Calculated properties

According to r²SCAN+rVV10, R-3m LiPb(10-11) on Pnma GeS(001) (remark: this method failed a lab check: work of separation) has a work of separation of 0.94 J/m².

According to r²SCAN with HSE06 band edges, the Zr5Ge3/CdSe(0001) interface (remark: this method failed its lab check) has an electron barrier of -0.05 eV and a hole barrier of 1.47 eV.

According to r²SCAN+rVV10, C2/m Al2O3(100) on F-43m CdSe(110) has a work of separation of 0.23 J/m², a shortest distance across of 3.05 Å and an interface dipole of 0.00 eV.

At the r²SCAN with hybrid band edges level, amorphous Si0.8Hf0.2O1.22N0.52 on GaN (remark: a learned potential made the glass) shows a hole barrier of 0.568 eV.

According to r²SCAN+rVV10, Pt(001)/BeO(10−10) (wurtzite type) has a spacing of 2.23 Å.

At the r²SCAN with HSE06 band edges level, the MoNi4/ZnO(000-1) interface (remark: this method failed its lab check) shows an electron barrier of -0.19 eV and a hole barrier of 2.69 eV.

At the r²SCAN+rVV10 level, a film of cubic ScSe(100) on tetragonal ThOS(001) (remark: this method failed a lab check: work of separation) shows a work of separation of 1.50 J/m².

At the r²SCAN+rVV10 level, a film of hexagonal V2AlC(0001) on tetragonal CuAl2(110) shows a work of separation of 4.71 J/m², a shortest distance across of 2.62 Å and a contact potential of 0.52 eV.